{"compound": "Rb2TmBiS4", "space_group": "P2/m, No. 10", "method": "r²SCAN+rVV10", "average Bader volume of Rb [Å3]": 27.2, "average Bader volume of Tm [Å3]": 14.8, "average Bader volume of Bi [Å3]": 21.9, "average Bader volume of S [Å3]": 31.7}
{"compound": "TiTa2Ir3", "space_group": "Cmmm, No. 65", "method": "r²SCAN", "electronic density of states at the Fermi level N(EF) [per eV per atom]": 0.64}
{"compound": "Ca3Pt6SiB2", "space_group": "R-3m, No. 166", "method": "r²SCAN", "elastic modulus c11 [GPa]": 263, "elastic modulus c12 [GPa]": 90.8, "elastic modulus c13 [GPa]": 92.4, "elastic modulus c33 [GPa]": 262, "elastic modulus c44 [GPa]": 50.5, "elastic modulus c14 [GPa]": -0.5}
{"compound": "NbOICl2", "space_group": "C2", "method": "r²SCAN+rVV10 shifted to the HSE06 gap", "n (λ = 589 nm, E at 13° to c)": 2.33, "refractive index for 589 nm light polarised parallel to the b-axis": 2.65, "n(589 nm) at 20° from the a axis": 3.17}
{"compound": "Li4BeBr6", "space_group": "Cc, No. 9", "method": "r²SCAN+rVV10", "E_f [eV/atom]": -1.56}
{"compound": "Ti6ZnSn", "space_group": "P-6m2, No. 187", "method": "r²SCAN", "theoretical Eg [eV]": 0.00}
{"compound": "kyawthuite (BiSbO4)", "space_group": "C2/c", "method": "r²SCAN", "average Bader volume of Bi [Å3]": 17.9, "average Bader volume of Sb [Å3]": 9.4, "average Bader volume of O [Å3]": 13.4}
{"compound": "Fe2Co", "space_group": "Cmmm, No. 65", "method": "r²SCAN", "reflectivity at 450 nm [%]": 51, "reflectivity at 550 nm [%]": 53, "reflectivity at 633 nm [%]": 54, "reflectivity at 650 nm [%]": 54}
{"compound": "AgGa4Al7", "space_group": "P-3m1", "method": "r²SCAN", "width of the hyperbolic region [eV]": 0.00, "mean imaginary dielectric constant ε₂ due to interband transitions at wavelengths of 800 to 2500 nm": 103}
{"compound": "Sc5TiN6", "space_group": "C2/m, No. 12", "method": "r²SCAN", "electron occupation of the 3d subshell per scandium atom": 1.5, "barycentre of the filled part of the Sc 3d band referenced to the Fermi energy [eV]": -3.90, "electron occupation of the 3d subshell per titanium atom": 2.3, "barycentre of the filled part of the Ti 3d band referenced to the Fermi energy [eV]": -4.05, "electron occupation of the 2p subshell per nitrogen atom": 4.2, "barycentre of the filled part of the N 2p band referenced to the Fermi energy [eV]": -4.01}
{"compound": "natisite-type Na2TiGeO5", "method": "r²SCAN", "EFG Vzz (Na) [×10²¹ V/m²]": -1.93, "asymmetry parameter of the electric field gradient at Na": 0.96, "Na quadrupolar coupling constant CQ (absolute value) [MHz]": 4.84, "highest ν_NQR(Na) [MHz]": 2.77, "EFG Vzz (Ti) [×10²¹ V/m²]": 1.33, "asymmetry parameter of the electric field gradient at Ti": 0.00}
{"compound": "La2Pd4Ga3Sn", "space_group": "P-4m2", "method": "r²SCAN", "unscreened Drude ħω_p [eV]": 4.26, "minimum unscreened plasma energy over polarizations [eV]": 2.97, "lowest plasmon energy [eV]": 12.29, "LSPR quality factor −ε′/ε″ (λ = 633 nm)": 0.85, "solar absorptance αs (opaque) [%]": 35, "light transmittance τv of a 10 nm layer [%]": 39}